First-principles data

With r2SCAN, we obtain for Cs2YMn(CN)6 (Fm-3m) a net magnetic moment of 0.0 μB per atom.
Calculations on Ba3TiS5 (I4/mcm) with r2SCAN+rVV10 yield a density of 4.19 g/cm³, an energy above competing phases of -13 meV/atom and a cohesive energy of 5.22 eV/atom.